| formula | space group | functional | formation energy [eV/atom] |
|---|---|---|---|
| C14H13BrHgI2N4 | P-1 | r2SCAN+rVV10 | -0.03 |
| hexagonal LaYH2I4 | P-6m2, no. 187 | r2SCAN+rVV10 | -1.44 |
| C15H13Cl2N5Zn | C2/c | r2SCAN+rVV10 | -0.15 |
| tetragonal TaV2Mo3 | P4/mmm, no. 123 | r2SCAN | -0.12 |
| Tl3BBr6 | Cmc21 | r2SCAN+rVV10 | -0.75 |
| orthorhombic YZrFe6B4 | Pmmm, no. 47 | r2SCAN | -0.26 |
| orthorhombic MnCo2 | Cmcm, no. 63 | r2SCAN | -0.14 |
| ScNbPt6 | P4/mmm | r2SCAN | -0.92 |
| orthorhombic PaS2Cl | Cmcm, no. 63 | r2SCAN+rVV10 | -1.88 |
| LaYPd5Ga2 | P4/mmm | r2SCAN | -0.82 |
| trigonal Pd2AuTe3 | P-3m1, no. 164 | r2SCAN | -0.23 |
| monoclinic Ca4BiSbI2 | P2/m, no. 10 | r2SCAN+rVV10 | -1.42 |
| monoclinic KTl2InF6 | P21/c, no. 14 | r2SCAN | -2.54 |
| LiYUSe4 | Imma | r2SCAN+rVV10 | -1.74 |
| triclinic C10H12N6O4S2 | P-1, no. 2 | r2SCAN+rVV10 | -0.26 |
| CrFe5Co6 | Immm | r2SCAN | -0.14 |
| orthorhombic CaYAuS3 | Cmcm, no. 63 | r2SCAN | -1.71 |
| tetragonal Y2Pt4AlSn3 | P-4m2, no. 115 | r2SCAN | -0.91 |
| hexagonal VNi6Pt | P-6m2, no. 187 | r2SCAN | -0.08 |
| Tl3NpSe3 | P21/m | r2SCAN+rVV10 | -0.95 |
| monoclinic Mn2FeC | P21/c, no. 14 | r2SCAN | 0.06 |
| orthorhombic CsPd2Bi | Pmmn, no. 59 | r2SCAN+rVV10 | -0.32 |
| orthorhombic Ba2Pt5Cu5 | Pmmm, no. 47 | r2SCAN | -0.50 |
| tetragonal Ca2Cu3Ga4Si | P-4m2, no. 115 | r2SCAN | -0.36 |
| tetragonal SrCo2Ga2B | P4/mmm, no. 123 | r2SCAN | -0.28 |
| ushkovite (MgFe2(PO4)2(OH)2·8H2O) | - | r2SCAN+U | -1.54 |
| monoclinic RuOF2 | P21, no. 4 | r2SCAN | -1.56 |
| orthorhombic VIr6Al5 | Immm, no. 71 | r2SCAN | -0.93 |
| trigonal FeRh2O6 | P-31m, no. 162 | r2SCAN+U | -1.04 |
| cubic Ir2FeGa | Fm-3m, no. 225 | r2SCAN | -0.35 |
| tetragonal BaTi2P2O | P4/mmm, no. 123 | r2SCAN | -1.84 |
| tetragonal FrK2TaTe4 | I-42m, no. 121 | r2SCAN+rVV10 | -0.92 |